Calculated properties

Formula; Case; Theory; Distance from the Gd atom to its nearest neighbour, Si (charge +1) [Å]; Displacement of the Gd atom from the lattice site (charge +1) [Å]; Distance from the Gd atom to its nearest neighbour, Si (charge 0) [Å]; Displacement of the Gd atom from the lattice site (charge 0) [Å]; Distance from the Gd atom to its nearest neighbour, Si (charge -1) [Å]; Displacement of the Gd atom from the lattice site (charge -1) [Å]
zinc-blende Ge0.5Si0.5; Gd incorporated on the Ge sublattice; r2SCAN meta-GGA; 2.71; 1.15; 2.72; 1.10; 2.73; 1.08